PBE0-D3(BJ)/SMD//B3LYP-D4 gives the reaction in which OH⁻, accompanied by N(CH3)4⁺, splits the Si–N bond of the silicon nitride model fragment Si(NH2)3-N(SiH3)2 in an aqueous medium (3 further explicit waters, etchant at 1 mol/L, its parts already together, associative path) (remark: this method missed its lab check; no saddle was found, so a constrained structure stands in for it) a Gibbs free energy of TS2 (Si–N bond cleavage) relative to the separated reactants at 25 °C of 48.2 kJ/mol. ωB97M-V/C-PCM//B3LYP-D4 gives H2SO5-induced Ge–Ge bond oxidation in a Ge(GeH3)(OH)2-GeH3 cluster modeling elemental Ge under aqueous conditions (3 further explicit waters, etchant at 1 mol/L, its parts already together, multistep oxidation) (remark: this method missed its lab check; probably too high, as this functional overestimates saddles with a long O-O bond) a Gibbs energy of the second transition state relative to the separated reactants (2 Ge-O bonds form, Ge-Ge breaks, O-O breaks and 2 H transfers, 25 °C) of 108.2 kJ/mol. r²SCAN-D4/SMD//B3LYP-D4 predicts that the SiH3-GeH3 + OH⁻ + N(CH3)4⁺ reaction (aqueous, Si-Ge cleavage, SiGe cluster model) (3 further explicit waters, etchant at 1 mol/L, its parts already together, associative path) (remark: this method missed its lab check; no saddle was found, so a constrained structure stands in for it; in ωB97M-V/SMD it lies below a neighboring minimum, so is no barrier from that side) has a Gibbs free energy of TS2 (Si–Ge bond cleavage) relative to the separated reactants at 25 °C of 26.0 kJ/mol. ωB97M-V/SMD//B3LYP-D4 predicts that the aqueous cleavage of the Si-O bond of SiH(SiH3)2-OH (a cluster model of silicon) by F⁻ (3 further explicit waters, etchant at 1 mol/L, associative path) (remark: this method missed its lab check; in ωB97M-V/SMD it lies below a neighboring minimum, so is no barrier from that side) has a ΔG‡ of TS2 (Si–O scission with 2 H transfers, 25 °C) measured from the separated reactants of 81.2 kJ/mol. ωB97M-V/C-PCM//B3LYP-D4 predicts that Si-Si bond cleavage in SiHF2-SiH3 (a cluster model of silicon) by NH2O⁻ in aqueous solution (3 further explicit waters, etchant at 1 mol/L, associative path) (remark: this method missed its lab check; in ωB97M-V/SMD it lies below a neighboring minimum, so is no barrier from that side) has a ΔG_TS2 relative to the free reactants (Si-O bond forming, T = 25 °C) of -27.0 kJ/mol and a free energy of the H-transfer transition state TS3 relative to the isolated reactants at 25 °C of -23.8 kJ/mol. ωB97M-V/C-PCM//B3LYP-D4 predicts that the wet-etch step in which HF in water breaks the Ge-O bond of the SiGe cluster model GeH(SiH3)2-OH (3 further explicit waters, etchant at 1 mol/L, associative path) (remark: this method missed its lab check; no saddle was found, so a constrained structure stands in for it) has a Gibbs free energy of TS2 (Ge–O bond cleavage) relative to the separated reactants at 25 °C of 17.6 kJ/mol. ωB97M-V/C-PCM//B3LYP-D4 predicts that Si(OH)3-Si(SiH3)2GeH3 as a SiGe cluster model, Si-Si bond oxidized by CH3CO3H(aq) (3 further explicit waters, etchant at 1 mol/L, multistep oxidation) (remark: this method missed its lab check; in ωB97M-V/SMD it lies below a neighboring minimum, so is no barrier from that side) has a relative Gibbs energy of TS2 (hydrogen transfer, 25 °C, separated reactants as zero) of 56.0 kJ/mol. ωB97M-V/C-PCM//B3LYP-D4 predicts that the aqueous cleavage of the Si-Ge bond of Si(OH)-Ge at a corner of a ten-atom cage cut from silicon and capped with H, as on a (111) face, with Si elsewhere (a cluster model of SiGe) by HF2⁻ (3 further explicit waters, etchant at 1 mol/L, associative path) (remark: this method missed its lab check; no saddle was found, so a constrained structure stands in for it) has a Gibbs free energy of TS2 (Si–Ge bond cleavage) relative to the separated reactants at 25 °C of 50.8 kJ/mol. PBE0-D3(BJ)/SMD//B3LYP-D4 gives the wet-etch step in which HBr in water breaks the Mo-O bond of the MoO3 cluster model MoO2(OH)-OMoO2OH (3 further explicit waters, etchant at 1 mol/L, its parts already together, a path on which the metal first binds the new group) (remark: this method missed its lab check; the vibrations don't confirm a saddle; includes the metal's uptake of water; the metal may hold too few waters; forms with a further bridge, which can be much lower, were left out) a Gibbs free energy of TS2 (Mo–O bond cleavage) relative to the separated reactants at 25 °C of 55.9 kJ/mol. ωB97M-V/C-PCM//B3LYP-D4 gives the aqueous cleavage of the Si-H bond of SiH(GeH3)2-H (a cluster model of SiGe) by water (helped by NH3) (3 further explicit waters, etchant at 1 mol/L, associative path) (remark: this method missed its lab check; no saddle was found, so a constrained structure stands in for it) a Gibbs free energy of TS2 (Si–H bond cleavage) relative to the separated reactants at 25 °C of 110.0 kJ/mol. LC-ωPBE-D3(BJ)/SMD//B3LYP-D4 predicts that the reaction Si(OH)F2-OSiH3 + HF + H3PO4 (aq, Si-O cleavage, SiO2 cluster model) (3 further explicit waters, etchant at 1 mol/L, its parts already together, associative path) (remark: this method missed its lab check) has a relative Gibbs energy of TS2 (hydrogen transfer, 25 °C, separated reactants as zero) of 40.5 kJ/mol and a ΔG(IM2) relative to isolated reactants (adduct, T = 25 °C) of 38.6 kJ/mol. PBE0-D3(BJ)/SMD//B3LYP-D4 gives the aqueous cleavage of the Si-O bond of Si(CH3)2(OH)-OSi(OH)3 (a cluster model of a low-k organosilicate) by HF with H3PO4 (3 further explicit waters, etchant at 1 mol/L, its parts already together, associative path) (remark: this method missed its lab check; in ωB97M-V/SMD it lies below a neighboring minimum, so is no barrier from that side) a relative Gibbs energy of TS2 (hydrogen transfer, 25 °C, separated reactants as zero) of 66.3 kJ/mol and a ΔG(TS3, Si–O cleavage + H transfer) vs. separated reactants at 25 °C of 68.1 kJ/mol. ωB97M-V/C-PCM//B3LYP-D4 gives the hydrolysis of the Si-Si bond in Si(SiH3)(OH)2-SiH3 (a cluster model of silicon) in aqueous solution (4 further explicit waters, in pure water, direct path with no adduct) (remark: this method missed its lab check; in ωB97M-V/SMD it lies below a neighboring minimum, so is no barrier from that side) a relative Gibbs energy of TS2 (hydrogen transfer, 25 °C, separated reactants as zero) of 77.5 kJ/mol. r²SCAN-D4/SMD//B3LYP-D4 gives the aqueous cleavage of the Ge-Si bond of Ge(OH)F2-SiH3 (a cluster model of SiGe) by HF2⁻ (3 further explicit waters, etchant at 1 mol/L, associative path) (remark: this method missed its lab check; in ωB97M-V/SMD it lies below a neighboring minimum, so is no barrier from that side) a relative Gibbs energy of TS2 (Ge-F formation and H transfer, 25 °C, separated reactants = 0) of 22.5 kJ/mol. ωB97M-V/C-PCM//B3LYP-D4 gives the aqueous cleavage of the Sn-O bond of Sn(OH)3-OIn(OH)2(H2O) (a cluster model of an oxide of In, Ga, Zn or Sn, such as IGZO or ITO) by H3PO4 (3 further explicit waters, etchant at 1 mol/L, a path on which the metal first binds the new group) (remark: this method missed its lab check; in ωB97M-V/SMD it lies below a neighboring minimum, so is no barrier from that side; includes the metal's uptake of water; the metal may hold too few waters; forms with a further bridge, which can be much lower, were left out) a relative Gibbs energy of TS2 (hydrogen transfer, 25 °C, separated reactants as zero) of -102.6 kJ/mol. ωB97M-V/C-PCM//B3LYP-D4 gives the aqueous cleavage of the Si-C bond of Si(OH)3-C2H5 (a cluster model of a low-k film, as made or after a plasma) by acid hydrolysis with H3O⁺ (3 further explicit waters, etchant at 1 mol/L, dissociative path) (remark: this method missed its lab check; no saddle was found, so a constrained structure stands in for it; probably too high, as the hydronium must stay beside the bond) a ΔG_TS2 relative to the free reactants (Si-O bond forming, T = 25 °C) of 136.6 kJ/mol. ωB97M-V/SMD//B3LYP-D4 gives the aqueous cleavage of the Ge-Si bond of GeH2-Si on an edge of a ten-atom cage cut from silicon and capped with H, as on a (100) face, with Si elsewhere (a cluster model of SiGe) by water (3 further explicit waters, in pure water, direct path with no adduct) (remark: this method missed its lab check; in ωB97M-V/SMD it lies below a neighboring minimum, so is no barrier from that side) a relative Gibbs energy of TS2 (hydrogen transfer, 25 °C, separated reactants as zero) of 160.9 kJ/mol. ωB97M-V/SMD//B3LYP-D4 gives Si–N bond cleavage in the silicon nitride cluster model Si(NH2)2(OH)-NH2 by HF with H3PO4 in aqueous solution (3 further explicit waters, etchant at 1 mol/L, its parts already together, associative path) (remark: this method missed its lab check; in ωB97M-V/SMD it lies below a neighboring minimum, so is no barrier from that side) a free energy of the second transition state (2 hydrogen transfers) with respect to the isolated reactants at 25 °C of -35.0 kJ/mol, a free energy of the H-transfer transition state TS3 relative to the isolated reactants at 25 °C of -75.2 kJ/mol and a free energy ΔG of the fifth activated complex (2 hydrogen transfers) relative to the separate reactants at 25 °C of -98.4 kJ/mol. ωB97M-V/SMD//B3LYP-D4 gives Si-Si bond cleavage in Si(OH)3-SiH(SiH3)2 (a cluster model of silicon) by OH⁻ in aqueous solution (3 further explicit waters, etchant at 1 mol/L, associative path) (remark: this method missed its lab check; in ωB97M-V/SMD it lies below a neighboring minimum, so is no barrier from that side) a Gibbs energy change from the separated reactants to transition state 2 (Si–Si bond scission) at 25 °C of 5.5 kJ/mol. PBE0-D3(BJ)/SMD//B3LYP-D4 gives the aqueous cleavage of the Si-C bond of SiF3-C≡CH (a cluster model of a low-k film, as made or after a plasma) by water (3 further explicit waters, in pure water, associative path) (remark: this method missed its lab check; in ωB97M-V/SMD it lies below a neighboring minimum, so is no barrier from that side) a relative Gibbs energy of TS2 (hydrogen transfer, 25 °C, separated reactants as zero) of 0.4 kJ/mol. PBE0-D3(BJ)/SMD//B3LYP-D4 gives the wet-etch step in which HCl in water breaks the Ge-O bond of the SiGe cluster model Ge(SiH3)3-OH (3 further explicit waters, etchant at 1 mol/L, its parts already together, associative path) (remark: this method missed its lab check; no saddle was found, so a constrained structure stands in for it) a Gibbs free energy of TS2 (Ge–O bond cleavage) relative to the separated reactants at 25 °C of -0.8 kJ/mol. LC-ωPBE-D3(BJ)/SMD//B3LYP-D4 gives the aqueous-phase Si–N bond cleavage of Si(OSiH3)(NH2)2–NHSiH3 (silicon oxynitride cluster) by HF alongside H3PO4 (3 further explicit waters, etchant at 1 mol/L, its parts already together, associative path) (remark: this method missed its lab check; in ωB97M-V/SMD it lies below a neighboring minimum, so is no barrier from that side) a relative Gibbs energy of TS2 (hydrogen transfer, 25 °C, separated reactants as zero) of -53.2 kJ/mol. LC-ωPBE-D3(BJ)/SMD//B3LYP-D4 gives H3PO4-mediated Ge–O bond cleavage in Ge(GeH3)3–OGeH3 in water, a cluster model of germanium's native oxide (3 further explicit waters, etchant at 1 mol/L, associative path) (remark: this method missed its lab check; no saddle was found, so a constrained structure stands in for it) a Gibbs free energy of TS2 (Ge–O bond cleavage) relative to the separated reactants at 25 °C of 21.7 kJ/mol. PBE0-D3(BJ)/SMD//B3LYP-D4 predicts that the wet-etch step in which H3PO4 in water breaks the Si-O bond of the SiO2 cluster model Si(OH)3-OSiH3 (no further explicit waters, etchant at 1 mol/L, associative path) (remark: this method missed its lab check; in ωB97M-V/SMD it lies below a neighboring minimum, so is no barrier from that side) has a Gibbs free energy of TS2 (Si–O bond cleavage) relative to the separated reactants at 25 °C of 59.9 kJ/mol.